First-principles data

With DFT (PBEsol), we obtain for AuMnS₂ in R3̄m, no. 166 a longitudinal speed of sound in a polycrystal of 4.576 km/s, a transverse speed of sound in a polycrystal of 2.324 km/s and an elastic Debye temperature of 304.8 K. With PET-OMat-S (machine-learned potential), we obtain for ScNiAs in F-43m a longitudinal speed of sound in a polycrystal of 5.836 km/s, a transverse speed of sound in a polycrystal of 3.501 km/s and an elastic Debye temperature of 453.0 K. With DFT (PBEsol), we obtain for Ta₃MoSi₂ in Fmm2, no. 42 a longitudinal speed of sound in a polycrystal of 5.549 km/s, a transverse speed of sound in a polycrystal of 3.015 km/s and an elastic Debye temperature of 402.2 K. Calculations on InAl₄As₄Sb in Imm2, no. 44 with r2SCAN meta-GGA yield a longitudinal speed of sound in a polycrystal of 5.296 km/s, a transverse speed of sound in a polycrystal of 3.006 km/s and an elastic Debye temperature of 339.5 K. Calculations on Sc₄NiPt₃Sb₄ in P4̄3m, no. 215 with DFT (PBEsol) yield a longitudinal speed of sound in a polycrystal of 4.790 km/s, a transverse speed of sound in a polycrystal of 2.629 km/s and an elastic Debye temperature of 319.6 K. Calculations on La2HfZn3In6 in C2/m with DFT (PBEsol) yield a longitudinal speed of sound in a polycrystal of 3.848 km/s, a transverse speed of sound in a polycrystal of 2.198 km/s and an elastic Debye temperature of 257.5 K. With DFT (PBEsol), we obtain for CrAgTe₄ in P2/m, no. 10 (remark: not the ground state) a longitudinal speed of sound in a polycrystal of 2.904 km/s, a transverse speed of sound in a polycrystal of 1.582 km/s and an elastic Debye temperature of 177.1 K. With PET-MAD-S 1.6 (machine-learned potential), we obtain for In₂Ga₂Sb₃As in C2, no. 5 a longitudinal speed of sound in a polycrystal of 3.862 km/s, a transverse speed of sound in a polycrystal of 2.179 km/s and an elastic Debye temperature of 232.0 K. Calculations on InAl₅As₆ in C222, no. 21 with HSE06 hybrid DFT yield a longitudinal speed of sound in a polycrystal of 5.601 km/s, a transverse speed of sound in a polycrystal of 3.189 km/s and an elastic Debye temperature of 367.2 K. Calculations on TiVMoPt in F-43m with MACE-MPA-0 (machine-learned potential) yield a longitudinal speed of sound in a polycrystal of 5.520 km/s, a transverse speed of sound in a polycrystal of 2.664 km/s and an elastic Debye temperature of 362.1 K. Calculations on ZrTa5 in Cmmm with DFT (PBEsol) yield a longitudinal speed of sound in a polycrystal of 4.104 km/s, a transverse speed of sound in a polycrystal of 1.921 km/s and an elastic Debye temperature of 244.4 K. With HSE06 hybrid DFT, we obtain for MoWPt8 in P4/m a longitudinal speed of sound in a polycrystal of 4.731 km/s, a transverse speed of sound in a polycrystal of 2.392 km/s and an elastic Debye temperature of 323.6 K. Calculations on Zr3Pd in Pm-3n with PET-OMat-S (machine-learned potential) yield a longitudinal speed of sound in a polycrystal of 4.034 km/s, a transverse speed of sound in a polycrystal of 1.415 km/s and an elastic Debye temperature of 174.4 K. Calculations on TaCu₂In in Fm3̄m, no. 225 with MACE-MPA-0 (machine-learned potential) yield a longitudinal speed of sound in a polycrystal of 4.499 km/s, a transverse speed of sound in a polycrystal of 2.133 km/s and an elastic Debye temperature of 287.7 K. Calculations on rocksalt SrO in Fm3̄m, no. 225 with PET-OMAD-S (machine-learned potential) yield a longitudinal speed of sound in a polycrystal of 5.641 km/s, a transverse speed of sound in a polycrystal of 3.304 km/s and an elastic Debye temperature of 425.7 K. In the lab, it shows a longitudinal speed of sound of 5.771 km/s (rock salt, single crystal, 298 K, Hill average from single-crystal constants, ultrasonic pulse), a transverse speed of sound of 3.43 km/s (rock salt, polycrystal) and a Debye temperature of 438.1 K (rock salt, 298 K, from elastic constants, Hill average of single-crystal elastic constants, ultrasonic pulse). With DFT (PBEsol), we obtain for Nb₄Co₄Ga₂BiSb in I4̄, no. 82 a longitudinal speed of sound in a polycrystal of 5.636 km/s, a transverse speed of sound in a polycrystal of 3.086 km/s and an elastic Debye temperature of 403.5 K. With DFT (PBEsol), we obtain for NaSr₂AcTe₃Se in Pm, no. 6 a longitudinal speed of sound in a polycrystal of 3.453 km/s, a transverse speed of sound in a polycrystal of 1.968 km/s and an elastic Debye temperature of 200.7 K. Calculations on In₄Br₃Cl in Cm, no. 8 with HSE06 hybrid DFT yield a longitudinal speed of sound in a polycrystal of 2.002 km/s, a transverse speed of sound in a polycrystal of 1.131 km/s and an elastic Debye temperature of 116.3 K. Calculations on Mg₂CoZn₂Cd in C2/m, no. 12 with DFT (PBEsol) yield a longitudinal speed of sound in a polycrystal of 4.945 km/s, a transverse speed of sound in a polycrystal of 2.793 km/s and an elastic Debye temperature of 366.6 K. With SevenNet-l3i5 (machine-learned potential), we obtain for VCu₃ in Pm3̄m, no. 221 a longitudinal speed of sound in a polycrystal of 5.451 km/s, a transverse speed of sound in a polycrystal of 2.663 km/s and an elastic Debye temperature of 382.4 K. Calculations on Y₆Al₂C in Fm3̄m, no. 225 with DFT (PBEsol) yield a longitudinal speed of sound in a polycrystal of 5.225 km/s, a transverse speed of sound in a polycrystal of 3.171 km/s and an elastic Debye temperature of 359.2 K. Calculations on InGa₃S₄Te₂ in P1, no. 1 with HSE06 hybrid DFT yield a longitudinal speed of sound in a polycrystal of 3.372 km/s, a transverse speed of sound in a polycrystal of 1.991 km/s and an elastic Debye temperature of 217.7 K. Calculations on Sr₂ZrAlO₆ in Fm3̄m, no. 225 with MACE-MPA-0 (machine-learned potential) yield a longitudinal speed of sound in a polycrystal of 6.867 km/s, a transverse speed of sound in a polycrystal of 3.702 km/s and an elastic Debye temperature of 524.7 K. With MACE-MPA-0 (machine-learned potential), we obtain for Ag₇Si in Fm3̄m, no. 225 a longitudinal speed of sound in a polycrystal of 3.481 km/s, a transverse speed of sound in a polycrystal of 1.571 km/s and an elastic Debye temperature of 202.8 K.